Calculated properties

HSE06 predicts that NbSi in No. 198 has a computed bandgap energy of 0.00 eV.